Computed values

* (-111) face of monoclinic-phase HfO2 hydroxylated to 2.3 terminal and 2.3 bridging OH nm⁻² with 2.3 coadsorbed H2O nm⁻², C atom (bonded to 2 H, C and S) of intact adsorbed EtSH, adsorbed at an areal density of 0.76/nm²: HSE06 ΔSCF on r2SCAN+rVV10 geometries (remark: its lab check passed, but had no case like this) binding energy E_b of the carbon 1s level with respect to the vacuum level of the surface without adsorbates (calibrated to one measured line) 290.64 eV
* bare W(110), C atom (in C5H5; bonded to H and 2 C, and to 2 W of the surface) of the adsorbed product of the step CoCp2 → Co(C5H5)* + C5H5*, coverage 0.88 per nm²: r2SCAN ΔSCF on r2SCAN+rVV10 geometries (remark: its lab check passed, but had no case like this; the product may have lower forms) C 1s BE (vs. E_F, one-point calibration to experiment) 284.26 eV
* clean monoclinic ZrO2(-111) surface, C atom (bonded to 3 H and N; C-N 1.43 Å; one of 7 alike) of intact adsorbed Sn(NMe2)4, adsorbed at an areal density of 0.75/nm²: PBEsol ΔSCF on r2SCAN+rVV10 geometries (remark: its lab check passed, but had no case like this) binding energy E_b of the carbon 1s level with respect to the vacuum level of the surface without adsorbates (calibrated to one measured line) 290.07 eV
* α-cristobalite SiO2(101) with 4.9 single silanols per nm², C atom (in C6H16O4V; bonded to 3 H and C; one of 4 alike) of the adsorbed product of the step O-VO(OiPr)2* + H2O → O-V(OH)2(OiPr)2* (earlier: VO(OiPr)3 binds at O-H and loses OiPr as iPrOH), coverage 0.61 per nm²: HSE06 ΔSCF on r2SCAN+rVV10 geometries (remark: its lab check passed, but had no case like this; the product may have lower forms) binding energy E_b of the carbon 1s level with respect to the vacuum level of the surface without adsorbates (calibrated to one measured line) 290.16 eV